Calculated properties

* InGa2AlO6 in Cm: DFT (r2SCAN) electron effective mass 0.28 m_0
* N$_{4}$NbTa$_{3}$ in Cmm2, orthorhombic: r²SCAN+SOC (remark: doubtful: it includes the strain energy of another functional's geometry) ΔH$_{f}$ -1.3 eV per atom
* MnPS$_{3}$ in C2/m, monoclinic: optB88-vdW (remark: not the ground state; doubtful: it includes the strain energy of another functional's geometry) ΔH$_{f}$ -0.5 eV per atom
* C$_{2}$SiTi in R3m, rhombohedral, neutral point defect v$_{\mathrm{C}}$ (next to 3 Si and 1 Ti), relative to the pure elements, supercell of 64 atoms: DFT-PBEsol (remark: doubtful) formation energy 2.1 eV
* (1 0 0)-oriented GeO$_{4}$Zr surface in Cmmm, orthorhombic, thickness t = 9.8 Å: DFT-PBEsol electron affinity χ 7.0 eV
* GaIn$_{2}$Sb$_{3}$ in P3m1, trigonal, neutral point defect In$_{\mathrm{Sb}}$ (next to 4 In), periodic cell with 24 atoms: DFT (r2SCAN) density of states within about 0.4 eV of the Fermi energy 0.187 states/eV per atom
* (10$\bar{1}$0)-oriented Al$_{5}$Mo surface in P6$_{3}$22, hexagonal, thickness t = 8.5 Å: DFT (LDA) workfunction 4.3 eV
* (11$\bar{2}$0)-oriented LaSr surface in P$\bar{6}$m2, hexagonal, thickness t = 3.9 Å: PET-MAD-S 1.6 (machine-learned potential) specific surface energy 0.6 J m-2
* (1 1 0)-oriented L10 GaMn surface in P4/mmm, tetragonal, thickness t = 7.7 Å: DFT-PBEsol (remark: doubtful: it includes the strain energy of another functional's geometry) specific surface energy 1.8 J m-2
* NTi in I4/mmm, tetragonal, point defect C$_{\mathrm{N}}$, 12.5% C doping, -0.75% biaxial strain in the (001) plane: DFT-PBEsol unit cell dimension a 2.951 angstrom, length of lattice vector c 4.233 angstrom, ⟨d$_{NN}$⟩ (dopant site, 6-fold coordination) 2.083 angstrom, relative change in volume per atom 0.324 %
* AlAsGaP in P3m1, trigonal, neutral point defect P$_{\mathrm{As}}$, periodic cell with 36 atoms: HSE06@PBE calculated largest eigenvalue gap in the neighborhood of the Fermi level 1.872 eV, calculated electronic gap between occupied and empty levels 1.872 eV
* Ge$_{3}$Si$_{7}$ in R3m, rhombohedral, neutral point defect Ge$_{\mathrm{Si}}$ (site 2 of 7), 40-atom supercell, Si-rich conditions: DFT-PBEsol formation energy 0.0 eV
* (0 1 0)-oriented Al$_{3}$As$_{2}$Ga$_{2}$Sb$_{3}$ surface in Cm, monoclinic, thickness t = 6.4 Å: DFT-PBE specific surface energy 0.6 J m-2
* Cd2SSe in Pmn21, (100) surface, 8.3 Å film: HSE06@PBE IP 6.5 eV
* Sn5SeTe4 in R-3m, (11-20) surface, 8.8 Å film: PET-OMat-S (machine-learned potential) specific surface energy 0.2 J m-2
* Cs2Rb2Au7Sn2 in R3m: PBEsol+D3(BJ) density of states within about 0.4 eV of the Fermi energy 0.262 states/eV per atom
* GaAl5PSb4As in Pm: PET-OMat-S (machine-learned potential) ΔH$_{f}$ -0.2 eV per atom
* (1 1 1)-oriented fcc Rh surface, thickness t = 11.1 Å: WC (remark: doubtful: it includes the strain energy of another functional's geometry) specific surface energy 2.4 J m-2
* (0 0 1)-oriented rock-salt CHf surface in Fm$\bar{3}$m, cubic, thickness t = 4.7 Å: PBE+SOC (remark: doubtful) density of states within about 0.2 eV of the Fermi energy 0.127 states/eV per atom
* (0 1 0)-oriented HfO$_{4}$Ti surface in P2$_{1}$/m, monoclinic, thickness t = 5.5 Å: DFT-PBE specific surface energy 0.9 J m-2
* GeO$_{4}$Si in C222$_{1}$, orthorhombic, point defect N$_{\mathrm{O}}$ (site 1 of 2), doped with 6.25% nitrogen: mBJ total magnetic moment per cell 1 μ_B, maximum atom-resolved spin moment 0.613 μ_B
* (11$\bar{2}$0)-oriented InSeTeY surface in R3m, rhombohedral, thickness t = 8.4 Å: DFT (LDA) IP 4.3 eV
* Mg2TiGeO6 in R3, neutral Mg-on-Ti antisite, 40-atom cell: DFT (r2SCAN) total magnetic moment per cell 2 μ_B, maximum atom-resolved spin moment 0.203 μ_B
* C$_{2}$NNbZr$_{2}$ in P$\bar{3}$m1, trigonal, point defect Ta$_{\mathrm{Nb}}$, on 1 of 4 sublattice sites: DFT (LDA) density of states within about 0.4 eV of the Fermi energy 0.268 states/eV per atom